DFT (r2SCAN) gives hexagonal Li<sub>2</sub>NbSe<sub>4</sub>Ta [P-6m2] a distance to the next valence band of 0.55 eV. r2SCAN+rVV10 predicts that orthorhombic KPdRbSe<sub>2</sub> [Imm2] has a distance to the next valence band of 0.18 eV. DFT (r2SCAN) gives monoclinic Na<sub>4</sub>O<sub>6</sub>SbSc [C2] a distance to the next valence band of 0.11 eV. DFT (r2SCAN) gives rhombohedral HfRh<sub>2</sub>Sb<sub>2</sub>Zr [R3m] a distance to the next valence band of 0.00 eV. DFT (r2SCAN) gives CaMgSi [Pnma] a distance to the next valence band of 0.03 eV. r2SCAN+rVV10 gives monoclinic C<sub>10</sub>H<sub>8</sub>N<sub>6</sub>O<sub>4</sub>Tl<sub>2</sub> [P2<sub>1</sub>/c] a distance to the next valence band of 0.00 eV. DFT (r2SCAN) predicts that Cu2CdSiTe2S2 [Fmm2] has a distance to the next valence band of 0.13 eV. DFT (r2SCAN) gives rhombohedral Ag<sub>2</sub>O<sub>11</sub>Ta<sub>4</sub> [R-3c] a distance to the next valence band of 0.00 eV. DFT (r2SCAN) predicts that triclinic Cd<sub>2</sub>P<sub>2</sub>O<sub>7</sub>·2H<sub>2</sub>O [P-1] has a distance to the next valence band of 0.01 eV. r2SCAN+rVV10 predicts that trigonal At<sub>2</sub>Cd [P-3m1] has a distance to the next valence band of 0.00 eV. DFT (r2SCAN) gives FrY(CO3)2 [C2/c] a distance to the next valence band of 0.19 eV. DFT (r2SCAN) predicts that triclinic BaN<sub>3</sub>W [P1] has a distance to the next valence band of 0.51 eV.